DFT results

compound  case  functional  remark  average bond length of 3-fold coordinated O at the positive polar surface [Å]  average net atomic charge (Bader) of oxygen with 3 cation neighbors at the polarization's positive face [e]  mean bond length of peroxide O bound to 1 cation (at the polarization's positive face) [Å]  mean Bader charge of peroxide O bound to 1 cation (at the polarization's positive face) [e]  mean bond length of peroxide O bound to 2 cations (at the polarization's positive face) [Å]  mean Bader charge of peroxide O bound to 2 cations (at the polarization's positive face) [e]
Pca2_1 HfO2 (101) slab in vacuum (8 cation layers)  polar axis: c, adsorbate: O as peroxide, atoms added per face per cell: 3, cell area: 36 Å²  r2SCAN+rVV10  not checked against measurements; it may have no barrier to the lower form; only metastable  2.08  -1.31  2.04  -0.56  2.16  -0.67